Simulation summary

According to PBEsol, a neutral Cu vacancy (9-fold site) in YCu2Zn [Pnma] (32-atom cell, from the pure elements) has a formation energy E_f of 0.7 eV.

According to r2SCAN, Ga on the Ge site in Hf₂GeSb [P6₃/mmc] (1 of 8 replaced) has a density of states within about 0.4 eV of the Fermi energy of 0.438 states/eV per atom.

According to r2SCAN, the Zr-Nb-Al compound ZrNb₂Al [P4/mmm] has a density of states within about 0.4 eV of the Fermi energy of 0.897 states/eV per atom.

At the r2SCAN level, Ta₃TiC₂Sn₂ [P3m1] shows a density of states within about 0.2 eV of the Fermi energy of 0.430 states/eV per atom.